Formula, Symmetry, System, Method, Remark, Result
beta-Si3N4, P63/m, "Zn on Si's site, neutral, 2 unpaired electrons, 1e20 defects/cm³, averaged over directions", r²SCAN + T-matrix and Boltzmann transport, this method missed its lab check; leaves out scattering by the defect's spin or reorientation; may not be converged in the phonon mesh; this method makes the pure crystal's conductivity far too high; the force constants are rough; sensitive to a small gap between the defect's levels, added thermal resistivity at 300 K 10 m K/kW
"hydroxylated α-Al2O3(1-102), with 4.1 terminal OH and 4.1 bridging OH per nm², after adsorbing 4.9 HF per nm²", -, surface area of 1.22 nm² per cell, r²SCAN+rVV10, the starting surface has a lower form, number of broken back bonds in the cell 0